Calculated properties

Hf2CoIrBi2 (I-42d, tetragonal) by r2SCAN+rVV10, averaged at 300 K → mean hole mass 0.50 mₑ
CaRh6P4 (P-6m2, hexagonal) by a learned potential, harmonic, on a structure that the potential relaxed and DFT didn't → lowest optical phonon at Γ (negative if imaginary) by a learned potential 28 cm⁻¹, highest phonon at Γ without the LO shift by a learned potential 411 cm⁻¹, lowest phonon among the waves that double the cell (negative if imaginary) by a learned potential 34 cm⁻¹, most imaginary phonon (negative, or 0 if there is none) by a learned potential 0 cm⁻¹, top of the phonon spectrum by a learned potential 411 cm⁻¹, mean phonon frequency by a learned potential 222 cm⁻¹
SbOBr (P21/m) by r2SCAN+D4 → highest vibration at Γ, without the longitudinal shift 589 cm⁻¹, frequency of the strongest Raman line 180 cm⁻¹, scattering efficiency of the strongest Raman line above 50 cm⁻¹ 10194.7 10⁻⁹ per cm and steradian, scattering efficiency of all the Raman lines above 50 cm⁻¹, longitudinal ones aside 18850.0 10⁻⁹ per cm and steradian, share of the strongest Raman line in the area of all above 50 cm⁻¹, longitudinal ones aside 54 %
SnSbTe4 (P-3m1, trigonal) by r2SCAN+rVV10 → volume 32.9 Å³ per atom
rhombohedral KNbO3 by at 0 K, r2SCAN → largest clamped Pockels coefficient r 40.46 pm/V, clamped n³r in the best direction 427.4 pm/V, largest clamped n³r over the permittivity along the field 14.65 pm/V
NaIrO3 (R-3c, rhombohedral) by DFT-r2SCAN → volume 10.8 Å³ per atom
half-Heusler MgNiSb by DFT-r2SCAN → mean ε2 of the transitions between bands from 800 to 2500 nm 4.2, mean absorption of a small sphere in water from 700 to 1350 nm 14.8 μm² per μm³, mean absorption of a small sphere in water from 400 to 700 nm 14.1 μm² per μm³
Mn2SbI (R-3m, rhombohedral) by DFT-HSE06 → computed band gap 0.93 eV
LiPaRh2 (Fm-3m, cubic) by DFT-r2SCAN → energy of formation -0.58 eV per atom
CsCo2As2 (I4/mmm, tetragonal) by DFT-r2SCAN → phonon-limited resistivity at 300 K along the best direction in r2SCAN 15.36 μΩ cm
HoCuGeCl6 (R3) by DFT-HSE06 (remark: 4f levels left out) → computed band gap 3.86 eV
Na2Sr2Tl (I4/mmm, tetragonal), wavelength: 633, thickness: 10 by PBEsol, from the optical spectrum → plasma energy of the free electrons 3.96 eV
LiNiSb (R-3m) by r2SCAN, for the best-conducting or the mean polarisation → energy of the lowest plasmon for the best-conducting or the mean polarisation 15.10 eV
BaPd3Zn2 (P6/mmm, hexagonal) by DFT-r2SCAN → volume 19.0 Å³ per atom
CdIn2Se4 (I-42m, tetragonal) by r2SCAN with spin-orbit coupling → share of the conduction edge's spins on one axis in r2SCAN 50 %, overall share of the conduction edge's spins on one axis in r2SCAN 50 %, valley splitting of the valence edge in r2SCAN 0.000 meV
Li4Pt3Si (R32, rhombohedral) by r2SCAN+rVV10 → energy of formation -0.71 eV per atom
Li2PdH3 (I4/mmm, tetragonal) by DFT-r2SCAN → energy of formation -0.35 eV per atom
GdMo2Al4 (I4/mmm, tetragonal) by a learned potential, Reuss's bound at 300 K, on a structure that the potential relaxed and DFT didn't → Reuss bulk modulus at 300 K by a learned potential 132.7 GPa
Li3PS4 (R3m, rhombohedral) by DFT-r2SCAN → density 2.02 g/cm³, energy above competing phases 67 meV/atom, cohesive energy 3.50 eV/atom
YbNiAl (P-62m, hexagonal) by DFT-PBEsol → energy to lift an f electron into the empty bands, in the Hubbard-I limit 5.3 eV
SrCuPF (P4/nmm, tetragonal) by DFT-PBEsol → ratio of the middle to the lowest plasma frequency 12.7
Nb4C2PBr2 (R3m, rhombohedral) by r2SCAN+rVV10, from the Fermi surface → mean plasma frequency 3.78 eV
BaZnSb8 (P4/nmm), wavelength: 633, thickness: 10 by PBEsol, from the optical spectrum → plasma energy of the free electrons 6.31 eV
delafossite CuInO2 (R-3m, rhombohedral) by optB86b-vdW → energy of formation -1.24 eV per atom